Computed values

[DFT-LDA] CV2, (110) slab, about 7 Å thick: work function φ = 2.88 eV